{"formula": "ScZr2ZnN", "sg": "P4/mmm", "xc": "LDA", "elastic constant C33 [GPa]": 275.6, "elastic constant C44 [GPa]": 83.61, "Poisson's ratio (Hill average)": 0.244, "longitudinal speed of sound in a polycrystal [km/s]": 6.608, "transverse speed of sound in a polycrystal [km/s]": 3.847, "elastic Debye temperature [K]": 500.7}
{"formula": "B4PAs2Sb", "sg": "Pmm2", "case": "-0.5% biaxial strain in the (100) plane", "xc": "PBEsol+D3(BJ)", "theoretical band gap [eV]": 0.4}